{"formula": "a-AlN", "case": "one Ar atom, bottleneck geometry for a single cell: centre to nearest atom of the empty glass 1.41 Å, shortest guest–glass separation Ar···Al 2.11 Å", "xc": "r²SCAN+rVV10", "remark": "not checked against measurements; a learned potential made the glass; bonds of the glass change; one of the path's saddles is unconfirmed, so the barrier may be too low; a lower path may be missing", "barrier to permeation (highest point of the easiest path through the glass, relative to the free gas) [eV]": 6.60, "barrier to diffusion (highest point of the easiest path through the glass, relative to the lowest site) [eV]": 4.97, "zero-point correction to the barrier to permeation [eV]": 0.04}
{"formula": "borophosphosilicate glass with three B and two P to 14 Si (modelled as Si28B6P4O75)", "case": "one NO molecule, at one cell's bottleneck, in a ring of 7 Si, 1 B, 3 P and 11 O atoms, centred 2.27 Å from the nearest atom of the undisturbed glass, closest contact O to O 2.57 Å", "xc": "PBE0-D3(BJ) on r²SCAN+rVV10 geometries", "remark": "not checked against measurements; the glass is a bond-switching model; the search can miss sites where the gas takes an electron or reacts", "barrier to permeation (highest point of the easiest path through the glass, relative to the free gas) [eV]": 0.40, "barrier to diffusion (highest point of the easiest path through the glass, relative to the lowest site) [eV]": 0.66}